DFT results

In2KLa2N3Y2 (R-3m) | r2SCAN (remark: the magnetic order is undecided) | magnetic moment per atom 0.10 μB per atom
Ba2HLuO5Zr (Pmma) | r2SCAN | magnetic moment per atom 0.00 μB per atom
GaNbO4 (C2/m) | HSE06 | magnetic moment per atom 0.00 μB per atom
Ge4SeTe3 (R3m) | HSEsol | magnetic moment per atom 0.00 μB per atom
Y7ScO12 (C2/c) | r²SCAN+rVV10 | magnetic moment per atom 0.00 μB per atom
AsCl2PSi2 (P3) | r2SCAN | magnetic moment per atom 0.00 μB per atom
CuPt-ordered GaInP2 | r²SCANh | magnetic moment per atom 0.00 μB per atom
dibarium nitride (Ba2N) (R-3m) | vdW-DF-cx | magnetic moment per atom 0.00 μB per atom
MgPtSc8Te8 (R-3) | r2SCAN | magnetic moment per atom 0.00 μB per atom
C5Hg2Ti6 (P63/mmc) | r²SCAN+rVV10 | magnetic moment per atom 0.00 μB per atom
AlCuLa2O6 (P21/c) | r2SCAN | magnetic moment per atom 0.00 μB per atom
Ir2N3Ti4 (R-3m) | r2SCAN | magnetic moment per atom 0.00 μB per atom